Q: What does PBEsol give for La2Hf2O5Se2 (I4/mmm) (under biaxial strain of +0.75% in the (001) plane)?
A: The hole effective mass (harmonic mean over directions) is 0.536 m_0, the elastic strain energy is 1.294 meV per atom and the average of the two in-plane principal stresses (tension taken as positive) is 1.636 GPa.